Computed values

formula  symmetry  theory  cell volume per atom [Å3/atom]
ReNbSi  P-62m, #189  PBEsol  14.7
Pd5GaI2  I4/mmm  r2SCAN  21.4
MgPtSi6  R-3  r2SCAN  16.8
Hf6Sc8ZnN15  R-3m, #166  r2SCAN  11.7
CuAu-type In0.5Ga0.5P  -  r²SCAN+rVV10  22.7
Mo12W13Se24S26  P-6, #174  HSE06+D3  18.6
MgBe4Te5  I-4  HSEsol  23.8
Rb3As9P2  Pbcn, #60  r²SCAN+rVV10  31.9
Bi4Cu2Te  R-3m, #166  r²SCAN+rVV10  29.6
lithium auride  F-43m, #216  HSE06  25.8
ScMgRuSb  F-43m  r2SCAN  18.5
Bi3LuSr3  R3c, #161  r²SCAN+rVV10  34.2
AlTi2O4  Fd-3m  r2SCAN  10.3
AlBe4KAsP3  Imm2, #44  r²SCAN+rVV10  16.9
MgTl2Se2  R-3m, #166  rev-vdW-DF2  28.1
LuTa7O19  P-6c2  r2SCAN  12.3
VFeO3  R3c, #161  r²SCAN+U  10.2
SnLi2Se2Cl2  R-3m, #166  r2SCAN  24.2
Sc5Cu9Se12  Cm, #8  r²SCAN+rVV10  19.3
ScC2O4N2H4F  P4/n, #85  HSE06  11.6
SrGe3Si4  R-3m, #166  PBEsol  22.2
Sn4Rb2TeI8  I4/m, #87  HSEsol  40.6
PdBe5Te6  P4_2/mmc, #131  r2SCAN  23.3
Sc3Ag2AsTe4  R-3m, #166  r²SCAN+rVV10  24.7